Calculated properties

With optB88-vdW, we obtain for MgSc5Ir4 [P4/mmm] (remark: doubtful: it includes the strain energy of another functional's geometry) an energy of formation of -0.9 eV per atom.
With PBEsol, we obtain for Pt4NiCu4 [I4/mmm] an energy of formation of -0.1 eV per atom.
Calculations on ordered Ba2Zn0.5Hg0.5As0.5P1.5 [P1] with PBEsol yield an energy of formation of -0.9 eV per atom.
With HSE06, we obtain for Fe3Pd2 [P4/mmm] (remark: doubtful: it includes the strain energy of another functional's geometry) an energy of formation of -0.3 eV per atom.
Calculations on BaCuAs [I41md] with PBEsol yield an energy of formation of -0.7 eV per atom.
Calculations on YbAuSb [P63mc] with PBEsol yield an energy of formation of -0.8 eV per atom.
With r2SCAN+SOC, we obtain for V4AuAlC2 [P-6m2] (remark: doubtful: it includes the strain energy of another functional's geometry) an energy of formation of -0.6 eV per atom.
Calculations on ordered Mg0.4Zn0.6Se0.8Te0.2 [R3m] with SevenNet-l3i5 (machine-learned potential) yield an energy of formation of -0.8 eV per atom.
With SevenNet-l3i5 (machine-learned potential), we obtain for ordered Ta0.25Nb0.75CoP [Pm] an energy of formation of -0.9 eV per atom.
With SevenNet-l3i5 (machine-learned potential), we obtain for MgHgZn2Se4 [Cm] an energy of formation of -0.7 eV per atom.
With MACE-MPA-0 (machine-learned potential), we obtain for ordered Mo0.25W0.75Au2 [Imm2] an energy of formation of 0.4 eV per atom.
With SevenNet-0 (machine-learned potential), we obtain for MgZn3S2Te2 [Pm] an energy of formation of -0.7 eV per atom.
Calculations on La3Pt3Ni [Imm2] with PET-OMat-S (machine-learned potential) yield an energy of formation of -1.0 eV per atom.
With SG4, we obtain for MgZr2As2 [P4/mbm] (remark: doubtful: it includes the strain energy of another functional's geometry) an energy of formation of -0.9 eV per atom.
Calculations on MnFe4Co2 [Fmm2] with PBEsol yield an energy of formation of 0.0 eV per atom.
Calculations on Pt4Ni5PdCu2 [I4mm] with MACE-MPA-0 (machine-learned potential) yield an energy of formation of -0.1 eV per atom.
Calculations on Sc6BiSb2Se3 [C2/m] with PET-MAD-S 1.6 (machine-learned potential) yield an energy of formation of -1.4 eV per atom.
Calculations on Y6P2As3Sb [C2/m] with PBEsol yield an energy of formation of -1.5 eV per atom.
Calculations on Mg6In8Ga [R-3] with HSE06 (remark: doubtful: it includes the strain energy of another functional's geometry) yield an energy of formation of 0.0 eV per atom.
With PBEsol, we obtain for ordered YCu4Al1.5Ga0.5 [P-4m2] an energy of formation of -0.3 eV per atom.
With LDA, we obtain for B4PAsSb2 [R3m] (remark: doubtful: it includes the strain energy of another functional's geometry) an energy of formation of 0.2 eV per atom.
Calculations on MgNi2Cu3 [R-3m] with HSE06 (remark: doubtful: it includes the strain energy of another functional's geometry) yield an energy of formation of 0.0 eV per atom.
With PBEsol, we obtain for In3Al2N3P2 [Cm] an energy of formation of -0.3 eV per atom.
With PET-OMat-S (machine-learned potential), we obtain for ordered Ta0.2Nb0.8Mn [P4/mmm] an energy of formation of -0.2 eV per atom.